Calculations on monoclinic ordered PtGe₀.₁₂₅Si₀.₈₇₅ (space group Cm, no. 8) (+1% isotropic strain within the (010) plane) with GGA-PBE yield a mean atomic volume of 15.7 A^3/atom. With optB88-vdW, we obtain for 1T-HfSe₂ (space group P-3m1, no. 164) a lowest zone-center optical phonon frequency (negative if imaginary) of 90.66 cm^-1. Calculations on rhombohedral AlSb (space group R-3m, no. 166) with GGA-PBEsol yield a lowest zone-center optical phonon frequency (negative if imaginary) of 60.54 cm^-1. In the lab, HfO2 (phase not stated) at ambient pressure shows a density of 10.01 g/cm³. Calculations on t-HfO₂ (pressurized to 2 GPa) with GGA-PBE yield a unit-cell edge length a of 3.579 angstrom, a cell length c of 5.199 angstrom, a ρ_calc of 10.50 g/cm³, an avg. NN distance rNN of 2.063 angstrom, a shortest Hf nearest-neighbour distance of 2.063 angstrom and a d_max from Hf to its first coordination shell of 2.063 angstrom.